Simulation summary

According to PBEsol, GeSiO₄ (Fdd2, No. 43) (+1.5% axial strain in the [001] direction) has a hole effective mass (harmonic mean over directions) of 2.241 mₑ, an E_strain of 0.688 meV atom⁻¹ and a stress along the uniaxial loading direction (positive for tension) of 1.006 GPa.
According to rev-vdW-DF2, W₂MoS₄Te₂ (Cm, No. 8) (+2% axial strain in the [010] direction) has a hole effective mass (harmonic mean over directions) of 0.846 mₑ, an E_strain of 4.204 meV atom⁻¹ and a stress along the uniaxial loading direction (positive for tension) of 3.314 GPa.
At the SG4 level, La₂NOCl (P3m1, No. 156) (remark: doubtful) shows a hole effective mass (harmonic mean over directions) of 3.418 mₑ.
At the PBEsol level, CsPo (Pbam, No. 55) ((001) in-plane biaxial strain of +3%, no out-of-plane cell relaxation) shows a hole effective mass (harmonic mean over directions) of 0.492 mₑ, an E_strain of 5.646 meV atom⁻¹ and a mean biaxial stress (tension positive) of 0.659 GPa.
At the r2SCAN level, InAlO₃ (R3c, No. 161) ((0001) in-plane biaxial strain of -1.5%, no out-of-plane cell relaxation) shows a hole effective mass (harmonic mean over directions) of 2.319 mₑ, an E_strain of 8.344 meV atom⁻¹ and a mean biaxial stress (tension positive) of -9.053 GPa.
According to r2SCAN, calcio-olivine (Ca₂SiO₄) has a hole effective mass (harmonic mean over directions) of 3.393 mₑ.
According to AK13, Mg4SSe2Te (R3m) has a hole effective mass (harmonic mean over directions) of 0.682 mₑ.
According to SCAN, In2Ga2S5Se (C2) has a hole effective mass (harmonic mean over directions) of 0.715 mₑ.
According to r2SCAN, Tl₂Ag₂SeS (Ima2, No. 46) has a hole effective mass (harmonic mean over directions) of 0.656 mₑ and a ΔE vs. P4mm order of 0.250 meV atom⁻¹.
At the PBEsol level, Sr2YTaO6 (P21/c) (remark: doubtful) shows a hole effective mass (harmonic mean over directions) of 3.642 mₑ.
At the vdW-DF3-opt1 level, As₃N₅ (C2/c, No. 15) (external pressure of 20 GPa) shows a hole effective mass (harmonic mean over directions) of 0.907 mₑ.
According to r2SCAN, CdAl₄SbAs₃Se (Pm, No. 6) ((100) in-plane biaxial strain of +2.25%, no out-of-plane cell relaxation) has a hole effective mass (harmonic mean over directions) of 0.296 mₑ, an E_strain of 12.09 meV atom⁻¹ and a mean biaxial stress (tension positive) of 3.328 GPa.
According to SG4, NaTaF₆ (P4₂/mcm, No. 132) has a hole effective mass (harmonic mean over directions) of 5.141 mₑ.
At the LDA level, YOCl (R-3m) shows a hole effective mass (harmonic mean over directions) of 1.532 mₑ.
According to revTPSS, CuGa2PS2 (I-4m2) (+4.5% uniaxial strain along [001]) has a hole effective mass (harmonic mean over directions) of 0.327 mₑ.
According to PBEsol, Li₂AgF₃ (P3̄m1, No. 164) (remark: doubtful) has a hole effective mass (harmonic mean over directions) of 2.880 mₑ.
According to r2SCAN+rVV10, PdPtSn₂S₆ (Cm, No. 8) has a hole effective mass (harmonic mean over directions) of 1.145 mₑ.
According to MS-PBEl, Ag₂Al₂S₃Te (C2, No. 5) (remark: doubtful) has a hole effective mass (harmonic mean over directions) of 0.622 mₑ.
According to BLYP, Ba₂Ag₂ZrSe₄S (Cm, No. 8) (remark: doubtful: the gap is so narrow that the bands may be inverted) has a hole effective mass (harmonic mean over directions) of 0.393 mₑ.
According to r2SCAN, SnGe₄S₃Te₂ (R3m, No. 160) ((0001) in-plane biaxial strain of +2.4%, no out-of-plane cell relaxation) has a hole effective mass (harmonic mean over directions) of 0.454 mₑ, an E_strain of 9.609 meV atom⁻¹ and a mean biaxial stress (tension positive) of 2.595 GPa.
At the r2SCAN+rVV10 level, C₃H₃IN₂O₃ (P2₁/m, No. 11) (remark: doubtful) shows a hole effective mass (harmonic mean over directions) of 2.037 mₑ.
According to LDA, C₂H₄As₄ (Cc, No. 9) (remark: doubtful) has a hole effective mass (harmonic mean over directions) of 1.248 mₑ.
At the vdW-DF3-opt2 level, Rb₂KCu₃As₂ (R3̄m, No. 166) shows a hole effective mass (harmonic mean over directions) of 0.927 mₑ.
At the r2SCAN level, CsRbMnCl₄Br₂ (I4̄m2, No. 119) (remark: doubtful) shows a hole effective mass (harmonic mean over directions) of 1.453 mₑ.